Task: estimate the DD-PBE0 on HSE06 geometries result for the silicon-vacancy pair (SiZn–VZn) in O1 Zn1 (charge +1, spin 1/2, about C1 symmetry, nucleus: Zn with 4 O at 1.93 to 2.01 Å, 2.01 Å from the atom with the most spin).
Answer: ⁶⁷Zn electric quadrupole coupling e²qQ/h 16.8 MHz and net unpaired spin inside the atomic Voronoi polyhedron 0.008 electrons